Simulation summary

r2SCAN+rVV10 predicts that C8H6Mn2O6S3 (space group P2_1/m) has a formation energy of -0.53 eV/atom.

r²SCAN gives Cu1 Hf1 Na1 Se3 (space group Pnma) a number of electrons in occupied 3d states per Cu atom of 9.7, an occupied Cu 3d band centre relative to the VBM of -2.51 eV, a number of electrons in occupied 5d states per Hf atom of 2.7, a number of electrons in occupied 4p states per Se atom of 4.8 and an occupied Se 4p band centre relative to the VBM of -3.31 eV.

r²SCAN gives Au10 La1 Pt2 (space group Fmmm) an ω_p of 4.53 eV, a r.m.s. Fermi speed of 6.71 ×10⁵ m/s, a product of resistivity and mean free path of 17.2 ×10⁻¹⁶ Ω m², a smallest principal plasma frequency of 3.55 eV, a highest plasma frequency ω_p in any direction of 5.23 eV and a resistivity scaling figure of merit ρλ for the best axis of 13.2 ×10⁻¹⁶ Ω m².

r²SCAN gives Ni7PtSi8 (space group P-1) (remark: metallic, and in good metals electrons carry most of the heat) a B/G ratio of 2.08, a longitudinal sound velocity of 6.54 km/s, a transverse sound velocity of 3.54 km/s, a mean acoustic wave velocity of 3.95 km/s, a Debye temp. of 509 K and a minimum lattice thermal conductivity κ_min of 1.4 W/(m K).

r²SCAN predicts that Al3 Be8 Tc1 (space group P3m1) has a real part of the dielectric function at 633 nm of 8.2 and an ε″(633 nm) of 24.

r²SCAN gives K1 La1 Na1 Nb1 O5 (space group P4/nmm) an elastic constant C11 of 176 GPa, an elastic constant C12 of 39.8 GPa, an elastic constant C13 of 46.0 GPa, an elastic constant C33 of 111 GPa, an elastic constant C44 of 30.8 GPa and an elastic constant C66 of 28.6 GPa.

r²SCAN predicts that C1 S1 Sc4 (space group Imma) has a real part of the dielectric function at 633 nm of 1.2 and an ε″(633 nm) of 10.

r²SCAN gives Er1 Ho2 O6 Rb3 (space group C2/m) an electron density-of-states effective mass of 1.3 m_0, a N_C (300 K) of 3.7e+19 cm^-3, an energy separation to the next conduction band of 0.93 eV, an effective mass of holes of 2.2 m_0, a m_h* (DOS) of 6.6 m_0 and an effective DOS N_v (T = 300 K) of 4.3e+20 cm^-3.

r²SCAN gives Ag1 F5 Rh1 (space group C2/c) a hole mass 4° off the bc-plane normal of 0.51 m_0, a hole effective mass along the b axis of 4.3 m_0 and a m_h at 4° to [001] of 7.0 m_0.

r²SCAN predicts that In4 La1 Y1 (space group F-43m) has a V_zz(La) of 0.00 ×10²¹ V/m², a V_zz(Y) of 0.00 ×10²¹ V/m², a V_zz(In) of 8.56 ×10²¹ V/m², a quadrupole asymmetry parameter for indium of 0.00, an In quadrupolar coupling constant C_Q (absolute value) of 160 MHz and a highest In NQR frequency of 26.6 MHz.

r2SCAN+rVV10 predicts that Ir1 Se2 Te1 Y4 (space group P2/m) has a mean Bader atomic volume of yttrium of 16.0 Å³, a mean Bader atomic volume of iridium of 35.8 Å³, a mean Bader atomic volume of tellurium of 37.8 Å³ and a mean Bader atomic volume of selenium of 33.6 Å³.

r2SCAN+rVV10 shifted to the HSE06 gap gives C16H18ClNO3 (space group P-1) a computed absorption edge offset above E_g of 0.30 eV, a lowest photon energy with direct absorption coefficient α_dir ≥ 10 μm⁻¹ of 2.21 eV, an α_direct at λ = 589 nm of 0.00 per μm and a theoretical maximum power conversion efficiency of a 0.5 μm thick solar cell from direct absorption of 9.5 %.

r²SCAN predicts that La1 Ni2 Si2 Y1 (space group P-3m1) has an average partial charge on lanthanum by Bader partitioning of 1.48 e, an average partial charge on yttrium by Bader partitioning of 1.76 e, an average partial charge on nickel by Bader partitioning of -0.90 e and an average partial charge on silicon by Bader partitioning of -0.72 e.

r²SCAN gives Al1 Gd1 Ge2 Zn1 (space group P3m1) a NN Zn–Ge separation of 2.50 angstrom, a NN Al–Ge separation of 2.54 angstrom and a NN Gd–Ge separation of 2.95 angstrom.

r²SCAN predicts that Hf4 Rh7 Si6 (space group Im-3m) has a mean Bader atomic volume of hafnium of 12.7 Å³, a mean Bader atomic volume of rhodium of 17.4 Å³ and a mean Bader atomic volume of silicon of 13.9 Å³.

r2SCAN+rVV10 gives CsK2AgO (space group P4/mmm) a computed minimum direct energy gap of 0.34 eV.

r²SCAN predicts that N1 Ni2 Y6 (space group P2_1/c) has a N_4d(E_F) of Y in states/(eV·Y atom) of 1.11, a N_3d(E_F) of Ni in states/(eV·Ni atom) of 0.42 and a N_2p(E_F) of N in states/(eV·N atom) of 0.080.

r²SCAN predicts that Al1 Cu1 La3 (space group C2/m) has a modulus of elasticity in shear of 15.4 GPa, a Young's modulus of 41.0 GPa, a Poisson's ratio ν of 0.33, a crystallographic density D_x of 5.98 g/cc, a bulk modulus of elasticity of 38.4 GPa and an A^U of 0.86.

r2SCAN+U gives Mo1 Na2 O4 Sc1 (space group P2/m) a NN Sc–O separation of 2.13 angstrom, a NN Mo–O separation of 2.16 angstrom and a NN Na–O separation of 2.39 angstrom.

r2SCAN+U gives Cl6 U1 Y1 (space group R-3) an average partial charge on yttrium by Bader partitioning of 2.21 e, an average partial charge on uranium by Bader partitioning of 2.18 e and an average partial charge on chlorine by Bader partitioning of -0.73 e.

r²SCAN predicts that ordered Pd2Sn0.5Si0.5 (space group Pnma) has an ω_p of 3.83 eV, a r.m.s. Fermi speed of 6.69 ×10⁵ m/s, a product of resistivity and mean free path of 23.6 ×10⁻¹⁶ Ω m², a smallest principal plasma frequency of 3.62 eV, a highest plasma frequency ω_p in any direction of 4.07 eV and a resistivity scaling figure of merit ρλ for the best axis of 20.1 ×10⁻¹⁶ Ω m².

r2SCAN+U gives ZnMnO(PO4) (space group C2/c) a crystallographic density D_x of 4.25 g/cc.

r²SCAN predicts that Os1 Sb1 Te1 (space group P2_1/c) has a mean atomic volume of 22.5 Å3/atom.

r²SCAN gives RbTl2Np3O12 (space group R-3m) an electron density-of-states effective mass of 24 m_0, a N_C (300 K) of 3e+21 cm^-3, an energy separation to the next conduction band of 0.01 eV, an effective mass of holes of 1.7 m_0, a m_h* (DOS) of 1.7 m_0 and an effective DOS N_v (T = 300 K) of 5.4e+19 cm^-3.